First-principles data

According to vdW-DF-cx, a neutral Ga vacancy (site 2 of 6) in InGa6AlP8 (P1) (32-atom cell) has a calculated occupied-unoccupied gap of 0.000 eV.
At the revPBE0 level, a neutral Cl vacancy defect (Vac_Cl) in cubic Fr₂AgBiCl₆ (Fm3̄m) (simulation box of 30 atoms) shows a calculated occupied-unoccupied gap of 2.056 eV, a M_tot per cell of 1 μB and a largest local magnetic moment (spin contribution) of 0.367 μB.